First-principles data

Formula & Symmetry & Case & Theory & Remark & Result \\
\hline
SrAg8Ga4 & #2 & Cu-for-Ag substitution (10-fold site), 1/16 substitution & MACE-MPA-0 (machine-learned potential) & - & substitution energy 0.15 eV \\
TiNi7 & #225 & Hf-for-Ti substitution, 1/4 substitution & r2SCAN & - & density of states within about 0.4 eV of the Fermi level 0.945 states/eV per atom; spin polarisation near the Fermi level -64.69 %; net spin moment of the cell 12.26 μB; largest spin moment on one atom 0.983 μB \\
MoNi2Si3 & R3m & (11-20) surface, 3.7 Å film & PBEsol & - & surface energy 1.93 J/m2 \\
TaNbIn & I4mm & (100) surface, 5.2 Å film & N12 & - & calculated band gap 0.00 eV \\
Ni7PtSi4 & #121 & - & PBEsol & - & density of states within about 0.4 eV of the Fermi level 0.469 states/eV per atom; shear modulus (Hill average) 51.10 GPa; Young's modulus (Hill average) 140.8 GPa; highest zone-centre vibration of the computed cell 440.3 cm⁻¹; energy of mixing from Pt2Si and Ni2Si in the I4/mmm structure -1.179 meV/atom; Poisson's ratio (Hill average) 0.377 \\
SrPd4Ag & #216 & - & HSE06 & - & density of states within about 0.4 eV of the Fermi level 0.457 states/eV per atom \\
In3Ga5Se4S4 & Pm & - & PBEsol+D3 & - & calculated band gap 0.93 eV \\
(11-20) HgSnS surface & #156 & 5.9-Å-thick slab & r2SCAN & - & ionization energy 5.00 eV \\
(110) Pd3CuGa2 surface & #123 & 8.9-Å-thick slab & PBEsol & - & work function 4.86 eV \\
Na2Cu2ZrS4 & C2/m & (010) surface, 3.7 Å film & HSE06 & - & calculated smallest direct gap 3.256 eV \\
BaRuP & P4/nmm & - & HSE06 & - & density of states within about 0.2 eV of the Fermi level 0.448 states/eV per atom \\
Rb2MnHgCl6 & #148 & - & HSE06 & not the ground state & energy of formation -1.54 eV/atom \\